Simulation summary

[M05-2X] KTaO3 [Cmmm, No. 65]: computed maximum bandgap in the neighbourhood of the Fermi energy = 6.847 eV, computed E_gap (HOMO-LUMO) = 6.847 eV; vs experiment: KTaO3 (perovskite): band gap 3.5 eV (indirect)
[DFT (r2SCAN)] InAl5AsSb5 [P3m1, No. 156]: computed maximum bandgap in the neighbourhood of the Fermi energy = 0.858 eV, computed E_gap (HOMO-LUMO) = 0.858 eV